DFT results

Formula  Symmetry  Case  Functional  Remark  Surface formation energy [J/m²]
AsLaORh  P4/nmm  (100) facet, d$_{slab}$ = 8.2 Å  AM05  doubtful: it includes the strain energy of another functional's geometry  1.1
scrutinyite (lead dioxide)  -  (010) facet, d$_{slab}$ = 14.8 Å  r²SCAN  -  1.1
C$_2$N$_2$NbZr$_3$  R-3m  (11-20) facet, d$_{slab}$ = 6.4 Å  PBEsol  -  3.2
Br$_3$CdIn  Pnma  (010) facet, d$_{slab}$ = 8.1 Å  LDA  doubtful: it includes the strain energy of another functional's geometry  0.3